First-principles data

potassium trichlorocadmate in Imma, Zn incorporated on the Cd sublattice (Zn_Cd), 1 in 6 by r2SCAN meta-GGA (remark: doubtful: it includes the strain energy of another functional's geometry) => energy of substitution 0.24 eV
Ga4SrO7 in C2/c, Sn incorporated on the Ga sublattice (Sn_Ga) (site 1 of 2), 1 in 8 by SevenNet-0 (machine-learned potential) => energy of substitution 1.92 eV
Ga4SeS3 in C2/m, In substituting for Ga (site 4 of 4), 1 in 24 by MACE-MPA-0+D3(BJ) (machine-learned potential) => energy of substitution 0.35 eV
Pt3B in P6322, Se substituting for B, 1 in 6 by r2SCAN meta-GGA (remark: doubtful) => energy of substitution 1.91 eV
AgNiCaGe in P4/nmm, Ga incorporated on the Ge sublattice (Ga_Ge), 1 in 8 by r2SCAN+SOC (remark: doubtful: it includes the strain energy of another functional's geometry) => energy of substitution 0.32 eV
In4Ga3P7 in R3m, Si substituting for P (site 7 of 7), 1 in 21 by DFT-LDA (remark: doubtful: it includes the strain energy of another functional's geometry) => energy of substitution 1.56 eV
1T-TiS2 in P-3m1, Hf substituting for Ti, 1 in 9 by r2SCAN+D3(BJ) => energy of substitution -0.72 eV
AlIr5 in Cmmm, Fe incorporated on the Ir sublattice (Fe_Ir) (site 1 of 3), 1 in 30 by r2SCAN meta-GGA => energy of substitution 0.11 eV
TaCr2 in Fd-3m, Fe substituting for Ta, 1 in 8 by r2SCAN meta-GGA => energy of substitution 1.27 eV
Zn4Cd2S3Se3 in Pm, I incorporated on the Se sublattice (I_Se) (site 2 of 3), 1 in 6 by DFT (PBEsol) => energy of substitution 1.49 eV
In3NP2 in I-4m2, S incorporated on the P sublattice (S_P), 1 in 10 by r2SCAN+rVV10 => energy of substitution -0.72 eV
Al10Cu2Pt3 in I4/mmm, Zn incorporated on the Cu sublattice (Zn_Cu), 1 in 4 by MACE-MPA-0 (machine-learned potential) => energy of substitution 0.54 eV
Ti6Rh7Al16 in Fm-3m, Au substituting for Rh (site 1 of 2), 1 in 7 by BEEF-vdW => energy of substitution 1.24 eV
lutetium disilicate in C2/m, H incorporated on the O sublattice (H_O) (site 3 of 3), 1 in 28 by MS1 (remark: doubtful: it includes the strain energy of another functional's geometry) => energy of substitution 6.75 eV
W3NbS5Te3 in P3m1, N incorporated on the S sublattice (N_S) (site 3 of 5), 1 in 15 by r2SCAN+D3(BJ) => energy of substitution 1.92 eV
CdBa2H6 in I4/mmm, Zn incorporated on the Cd sublattice (Zn_Cd), 1 in 5 by DFT-LDA (remark: doubtful: it includes the strain energy of another functional's geometry) => energy of substitution -0.11 eV
alpha-osmium tetraphosphide in P21/c, Ru incorporated on the Os sublattice (Ru_Os), 1 in 6 by DFT-LDA (remark: doubtful: it includes the strain energy of another functional's geometry) => energy of substitution -0.35 eV
yttrium hexaboride in Pm-3m, Al incorporated on the B sublattice (Al_B), 1 in 24 by r2SCAN meta-GGA => energy of substitution 3.69 eV
ordered Zr0.5Ti0.5Se2 in P2/m, N incorporated on the Se sublattice (N_Se) (next to 2 Ti and 1 Zr), 1 in 16 by MACE-MPA-0 (machine-learned potential) (remark: doubtful: it includes the strain energy of another functional's geometry) => energy of substitution 0.74 eV
GaCr6Ge in Pm-3, Pb incorporated on the Ga sublattice (Pb_Ga), 1 in 4 by r2SCAN meta-GGA => energy of substitution 3.12 eV
In7AsSb6 in Cm, Cd incorporated on the In sublattice (Cd_In) (site 7 of 7), 1 in 21 by DFT-LDA (remark: doubtful: it includes the strain energy of another functional's geometry) => energy of substitution 0.58 eV
ZnBa2NAs in P21/m, Al incorporated on the Zn sublattice (Al_Zn), 1 in 8 by r2SCAN+D3(BJ) (remark: doubtful: it includes the strain energy of another functional's geometry) => energy of substitution -0.27 eV
AgTe3I in Pmna, S incorporated on the Te sublattice (S_Te) (3-fold site), 1 in 24 by rVV10 (remark: doubtful: it includes the strain energy of another functional's geometry) => energy of substitution -0.09 eV
MoTi4C5 in R-3m, N incorporated on the C sublattice (N_C) (site 1 of 3), 1 in 20 by r2SCAN meta-GGA => energy of substitution -2.03 eV
strontium tin oxide in Imma, Ca incorporated on the Sr sublattice (Ca_Sr), 1 in 6 by DFT (PBEsol) => energy of substitution 0.06 eV
Ga2InScN4 in C2/m, Si incorporated on the Ga sublattice (Si_Ga), 1 in 8 by DFT (PBEsol) => energy of substitution 0.09 eV
NiCa4O6 in R-3c, Pd incorporated on the Ni sublattice (Pd_Ni), 1 in 4 by DFT (PBEsol) => energy of substitution 0.74 eV
AlCuNiZr in P-3m1, Cd incorporated on the Al sublattice (Cd_Al) (next to 6 Ni), 1 in 8 by HSE06 hybrid DFT => energy of substitution 1.77 eV
Al2ZnY3 in P4/mmm, Si incorporated on the Al sublattice (Si_Al), 1 in 8 by DFT (PBEsol) => energy of substitution -0.30 eV
La3NTe3 in C2/m, O substituting for N, 1 in 4 by r2SCAN+D3(BJ)-ATM => energy of substitution -2.48 eV
beta-BeH2O2, P incorporated on the O sublattice (P_O) (site 2 of 2), 1 in 16 by MACE-MPA-0 (machine-learned potential) => energy of substitution 6.32 eV
In6Cu6La in C2/m, Ni incorporated on the Cu sublattice (Ni_Cu) (site 1 of 2), 1 in 12 by r2SCAN meta-GGA => energy of substitution -0.08 eV